Calculated properties

## Mg₃Ti₂O₆ (C2/m)
r2SCAN+U results
density: 3.95 g/cm3
energy above the lowest-energy combination of other phases: 173 meV/atom

## Co₆B (Pmmn)
r²SCAN results
density: 8.57 g/cm3
energy above the lowest-energy combination of other phases: 31 meV/atom
atomisation energy per atom: 4.99 eV per atom
DOS(EF): 0.77 per eV per atom

## In₂Ta₂O₅ (Cmcm)
r²SCAN results
density: 6.83 g/cm3
energy above the lowest-energy combination of other phases: 117 meV/atom
atomisation energy per atom: 6.17 eV per atom
DOS(EF): 0.14 per eV per atom

## LaSbS₄ (P1̄), spin polarisation off
r2SCAN+rVV10 results
density: 4.48 g/cm3
atomisation energy per atom: 4.33 eV per atom
DOS(EF): 0.108 per eV per atom